Formula	Space group	Case	Theory	Remark	Result
reaction N2H4* → 2 NH2* on Ru(0001) precovered with 3.1 Me-amd per nm²	-	1.59 nm² cell, Me-amd: N,N'-dimethylacetamidinate	harmonic transition-state theory on r2SCAN+rVV10//rev-vdW-DF2	the same calculation in rev-vdW-DF2 missed its lab check on clean surfaces' barriers; any barrier to entering the layer is left out	log10 of the reactive sticking probability at 300 °C, assuming no blocking by the layer -1.5
Mo3Si	Pm-3n	substitutional Zn on the Mo site (Zn_Mo), rich limits from the elemental reference phases or the onset of spontaneous vacancy formation, neglecting secondary compound phases	r2SCAN	not checked against measurements	heat of solution of bulk zinc at the Mo-rich limit 1.92 eV; heat of solution of bulk zinc at the Si-rich limit 1.48 eV
amorphous Zr2Al2O7	-	reaction Zr-O + H2 → Zr-H + H-O of one molecule with one Zr-O bond, at one 2.23 Å bond picked for a low transition state, with the attacked Zr bonded to 7 O, and the leaving O to 3 Zr at angles of 87° and 146° to the bond	PBE0-D3(BJ) on r2SCAN+rVV10 geometries	the same calculation in r2SCAN+rVV10 missed its lab check on reaction energies; a learned potential made the glass; other bonds change too; the search is unsure in glasses with a metal	energy change on reaction, starting from the free gas and the gas-free glass (negative when favoured) 0.59 eV
ligand redistribution RuH3Cl(g) + SiH4(g) → RuH4(g) + SiH3Cl(g)	-	-	ωB97X-D3(BJ)	-	Si–H bond length (reacting bond, second reactant) 1.48 angstrom; Mayer bond order of the reacting Si-H bond in the second reactant 0.96; Hirshfeld (stockholder) charge of silicon in the second reactant 0.29 e
bare (100)-oriented silicon surface with asymmetric dimers in a primitive (2×2) pattern	-	Mo atom (bonded to 5 Cl) of intact adsorbed MoCl5, adsorbed at a surface density of 0.85 × 10¹⁴ per cm²	r2SCAN ΔSCF on r2SCAN+rVV10 geometries	not checked against measurements; may be in another magnetic state; at best metastable, as a reacted form is lower; about the mean of a spin-split line; less sure for a transition metal in a compound	initial-state part of the Mo 3d5/2 shift (relative to Mo bonded to 6 C in gaseous hexacarbonylmolybdenum) 2.18 eV
surface-fluorinated monoclinic HfO2(-111) (F coverage: 18.3 atoms/nm²)	-	reaction Hf* + 4 F* + THF(g) → Hf vacancy + HfF4(THF)(g) at a top Hf atom (originally bonded to 6 F; already out on the surface, 6.3 Å from its lattice site), reconstructed surface, 1.31 nm² cell	HSE06-D3(BJ)//r2SCAN+rVV10	not checked against measurements; the surface has many rebuilt forms, and lower ones may exist; the surface is metastable, as it has a lower form	overall reaction energy per atom removed 1.49 eV
reaction of IrH3F3 with H2 to form IrH4F2 and HF in the gas phase	-	-	ωB97X-D3(BJ)	-	hydrogen-hydrogen internuclear separation in the reacting bond of the second reactant 0.76 angstrom; MBO(H–H) for the reacting bond in the second reactant 1.00
rearranged form of α-cristobalite SiO2(101) with NH2, after adsorbing 2.5 HF per nm²	-	reaction HF(g) → HF(surface, split or whole), 1.63 nm² cell	RPBE//r2SCAN+rVV10	not checked against measurements; the surface is metastable, as it has a lower form	mean energy change of the reaction on going from zero to this coverage -1.04 eV; incremental reaction energy, averaged from 1.2 per nm² up to this coverage -1.05 eV
clean GaAs(110) surface after uptake of 3.0 Cl atoms/nm²	-	reaction Cl(g) → Cl(surface), surface area of 1.35 nm² per cell	r2SCAN+rVV10	this method missed its lab check on metals; a rebuilt layer, which a real surface needn't reach	mean energy change of the reaction on going from zero to this coverage -3.35 eV
fluorinated bixbyite In2O3(111) with 3.4 F/nm²	-	ligand transfer F* + AlCl(CH3)2 → Cl* + AlF(CH3)2, which hands Cl to a top In atom (originally bonded to 3 O and 3 F), surface area of 1.78 nm² per cell	rev-vdW-DF2//r2SCAN+rVV10	r2SCAN+rVV10 missed its lab check on barriers; a higher saddle may lie on the way; a lower path may exist; the saddle may be that of another motion	transition-state energy relative to the separated reactants -0.81 eV; reverse activation energy from the adsorbed products 1.59 eV
ferroelectric SrBi2Ta2O9	-	substitutional C on the Bi site (C_Bi)	HSE06	not checked against measurements	highest stable defect charge state 1 e; lower limit of the stable charge states 0.00 e
aqueous-phase deprotonation step [Pb(C2H6O7P2)(H2O)3] → [Pb(C2H5O7P2)(H2O)3]⁻ + H⁺	-	ligand, in any protonation state: 1-hydroxyethane-1,1-diphosphonate	r2SCAN-D4/SMD//B3LYP-D4 with 12 explicit outer waters	the same calculation in ωB97M-V/SMD missed its lab check; the method's mean absolute error on like measurements is 2.6 log units	pK_a at 25 °C 3.0
amorphous indium-zinc oxide (5:1 In:Zn)	-	O atom (bonded to 3 In; 2.57 Å from the defect) at an O vacancy holding one H (charge -1; as H on metal; the missing O was bonded to 3 In; nearest metals In at 1.7 Å, In at 2.0 Å, In at 2.3 Å, In at 2.9 Å and Zn at 3.4 Å)	HSE06 on r2SCAN geometries	such values missed their lab check; a learned potential made the glass; the structure isn't a minimum in HSE06; it may ionize in a larger cell; metals trap two of the electrons, and in HSE06 such forms are almost never as stable as charge +1	¹⁷O NMR quadrupolar coupling parameter C_Q 6.45 MHz
α-Al2O3	-	Y-Mg pair (Y_Al–Mg_Al), charge +1, spin 1, about C1 symmetry, nucleus: O with 3 Al at 1.88 to 2.13 Å, with the most spin	r2SCAN on HSE06 geometries	in a test radical the isotropic part was over 25% off the all-electron value	isotropic ¹⁷O HFCC -42.3 MHz; ¹⁷O anisotropic hfi parameter (A∥ − a)/2 -50.0 MHz
gaseous GaH(AsH3)	-	name: (arsine)hydridogallium	binary-encounter-Bethe (BEB) theory on G0W0 levels//ωB97X-D3(BJ)	not checked against measurements	electron-impact ionization rate constant (Maxwellian EEDF, T_e = 2 eV) 8.6e-16 m³/s; electron-impact ionization rate constant (Maxwellian EEDF, T_e = 3 eV) 4.8e-15 m³/s; electron-impact ionization rate constant (Maxwellian EEDF, T_e = 5 eV) 2.3e-14 m³/s; electron-impact ionization rate constant (Maxwellian EEDF, T_e = 10 eV) 9.2e-14 m³/s
baddeleyite-type HfO2	-	technetium at the hafnium position, charge -1, spin 1, about C1 symmetry, nucleus: Hf with 7 O at 2.04 to 2.24 Å, 3.33 Å from the atom with the most spin	HSE06	-	N↑ − N↓ in the atom's Voronoi cell 0.004 electrons; atomic d spin population ρ_d (PAW sphere) 0.004 electrons